DFT results

Q: What does ωB97M-V without VV10//ωB97X-D3(BJ) give for gaseous SiH3 (name: silyl radical) (remark: not checked against measurements)?
A: The mean static electronic polarizability is 5.18 Å³.

Q: What does ωB97M-V without VV10//ωB97X-D3(BJ) give for gaseous TaCl3(OiPr) (name: trichloro(isopropoxo)tantalum) (remark: not checked against measurements)?
A: The mean static electronic polarizability is 19.1 Å³.

Q: What does ωB97M-V without VV10//ωB97X-D3(BJ) give for gaseous BiBr2 (name: bismuth dibromide) (remark: not checked against measurements)?
A: The mean static electronic polarizability is 13.6 Å³.

Q: What does ωB97M-V without VV10//ωB97X-D3(BJ) give for gaseous Ta(O)H2 (name: dihydridooxotantalum) (remark: not checked against measurements)?
A: The mean static electronic polarizability is 7.79 Å³.

Q: What does ωB97M-V without VV10//ωB97X-D3(BJ) give for gaseous AlCl(NMe2)2 (name: chlorobis(dimethylamido)aluminium) (remark: not checked against measurements)?
A: The mean static electronic polarizability is 15.9 Å³.

Task: estimate the ωB97M-V without VV10//ωB97X-D3(BJ) result for gaseous SF4 (name: sulfur tetrafluoride) (remark: not checked against measurements).
Answer: mean static electronic polarizability 4.27 Å³

Q: What does ωB97M-V without VV10//ωB97X-D3(BJ) give for gaseous CrF (name: chromium monofluoride) (remark: not checked against measurements)?
A: The mean static electronic polarizability is 7.51 Å³.

Q: What does ωB97M-V without VV10//ωB97X-D3(BJ) give for gaseous ZnH(vinyl) (name: hydrido(vinyl)zinc) (remark: not checked against measurements)?
A: The mean static electronic polarizability is 7.75 Å³.

Q: What does ωB97M-V without VV10//ωB97X-D3(BJ) give for gaseous PCl2(OEt) (name: dichloro(ethoxy)phosphine) (remark: not checked against measurements)?
A: The mean static electronic polarizability is 12.5 Å³.

Task: estimate the ωB97M-V without VV10//ωB97X-D3(BJ) result for gaseous Al(nPr)Cl2 (name: dichloro(propyl)aluminium) (remark: not checked against measurements).
Answer: mean static electronic polarizability 13.2 Å³

Q: What does ωB97M-V without VV10//ωB97X-D3(BJ) give for gaseous Hf(CF3)Cl3 (name: trichloro(trifluoromethyl)hafnium) (remark: not checked against measurements)?
A: The mean static electronic polarizability is 14.2 Å³.

Q: What does ωB97M-V without VV10//ωB97X-D3(BJ) give for gaseous Ca(OH) (name: hydroxocalcium) (remark: not checked against measurements)?
A: The mean static electronic polarizability is 19.4 Å³.

Q: What does ωB97M-V without VV10//ωB97X-D3(BJ) give for gaseous Ge(SiH3) (name: (silyl)germanium) (remark: not checked against measurements)?
A: The mean static electronic polarizability is 10.7 Å³.

Q: What does ωB97M-V without VV10//ωB97X-D3(BJ) give for gaseous LuI3 (name: lutetium triiodide) (remark: not checked against measurements)?
A: The mean static electronic polarizability is 21.3 Å³.

Task: estimate the ωB97M-V without VV10//ωB97X-D3(BJ) result for gaseous Rh(hfac)(cod) (name: (1,5-cyclooctadiene)(hexafluoroacetylacetonato)rhodium) (remark: not checked against measurements).
Answer: mean static electronic polarizability 29.1 Å³

Q: What does ωB97M-V without VV10//ωB97X-D3(BJ) give for gaseous GeH (name: germylidyne radical) (remark: not checked against measurements)?
A: The mean static electronic polarizability is 6.50 Å³.